Within r2SCAN, GaPt6La2Si in No. 59 is found to have an interband ε2 at 3 eV of 11 and an interband ε2 at 5 eV of 7.3.

Within r2SCAN, ZnRhZr4 in No. 97 is found to have a real part of the dielectric function at 633 nm of -6.7 and an optical dielectric constant (imaginary part, 633 nm) of 19.